Computed values

Within PW91, Ca2AgInO4 [P4/mmm] is found to have an E_form of -1.70 eV/atom.